an unsupported (210) nanosheet comprising 3 cationic layers of antipolar Pbca-HfO$_2$ (pristine surface, indexed using lattice parameters 10.0, 5.2 and 5.0 Å) was studied in one-shot HSE06 on r2SCAN+rVV10 orbitals and geometries (remark: not checked against measurements; it may have no barrier to the lower form; only metastable), where its surface energy per unit area (mean of both faces) equals 1.9 J/m2 and its relative energy with the bulk monoclinic (P21/c) phase set to zero equals 1474.8 meV per cation.